DFT results

[ωB97M-V//ωB97X-D3(BJ)] ion-pair production in the gas phase (e + WHF2 → WF2⁺ + H⁻ + e) (remark: not checked against measurements; a ground state's spin is unsure): 0 K thermochemical limit for the reaction = 10.40 eV
[CCSD(T)//ωB97X-D3(BJ)] ion-pair production in the gas phase (e + SiH2FI → SiH2I⁺ + F⁻ + e) (remark: not checked against measurements): 0 K thermochemical limit for the reaction = 10.69 eV
[CCSD(T)//ωB97X-D3(BJ)] gas-phase dissociative ionization e⁻ + GaCl(NMe3) → Ga(NMe3) + Cl⁺ + 2 e⁻ (remark: not checked against measurements): 0 K thermochemical limit for the reaction = 17.70 eV
[CCSD(T)//ωB97X-D3(BJ)] e + ScF2 → F + ScF+ + 2e (dissociative ionization, gas phase) (remark: not checked against measurements): 0 K thermochemical limit for the reaction = 13.21 eV
[r²SCAN-D4//ωB97X-D3(BJ)] TaI2⁻ + I dissociation channel of electron attachment to an isolated TaI3 molecule (remark: not checked against measurements; includes a large, rough spin-orbit shift; a ground state's spin is unsure): 0 K thermochemical limit for the reaction = 1.88 eV
[CCSD(T)//ωB97X-D3(BJ)] gas-phase dissociative electron attachment e⁻ + ZrCpBr → ZrBr + Cp⁻ (remark: not checked against measurements; a ground state's spin is unsure): 0 K thermochemical limit for the reaction = 3.43 eV
[ωB97M-V//ωB97X-D3(BJ)] gas-phase dissociative electron attachment e⁻ + HfCl4(NMe3) → HfCl3(NMe3) + Cl⁻ (remark: not checked against measurements): 0 K thermochemical limit for the reaction = 1.54 eV
[B2GP-PLYP-D3(BJ)//ωB97X-D3(BJ)] gas-phase ion-pair formation e⁻ + SiH2(OEt) → SiH(OEt)⁺ + H⁻ + e⁻ (remark: not checked against measurements): 0 K thermochemical limit for the reaction = 9.96 eV
[ωB97M-V//ωB97X-D3(BJ)] the gas-phase dissociative ionization e⁻ + Si(OEt)2 → Si(OEt) + OEt⁺ (rearranged) + 2 e⁻ (remark: not checked against measurements): 0 K thermochemical limit for the reaction = 11.05 eV
[ωB97M-V//ωB97X-D3(BJ)] the gas-phase dissociative electron attachment e⁻ + MoOCl4 → MoOCl3⁻ + Cl (remark: not checked against measurements; unsure, as CCSD(T) disagrees): 0 K thermochemical limit for the reaction = -1.41 eV
[CCSD(T)//ωB97X-D3(BJ)] CF3CH + F⁻ channel of DEA to gaseous CF3CHF, parent molecule: 1,2,2,2-tetrafluoroethyl radical (remark: not checked against measurements): 0 K thermochemical limit for the reaction = 1.78 eV
[r²SCAN-D4//ωB97X-D3(BJ)] the gas-phase ion-pair formation e⁻ + ZrCl(OH) → ZrCl⁺ + OH⁻ + e⁻ (remark: not checked against measurements; a ground state's spin is unsure): 0 K thermochemical limit for the reaction = 10.57 eV